DFT results

crystal & space group & functional & remark & formation energy referenced to the P321 phases of Ca$_3$Al$_3$Si$_2$NbO$_{14}$ and Ca$_3$Ga$_3$Si$_2$NbO$_{14}$ [meV per atom] \\
\hline
Ca$_3$Al$_2$GaSi$_2$NbO$_{14}$ & C2 & DFT-LDA & doubtful: it includes the strain energy of another functional's geometry & 0.454 \\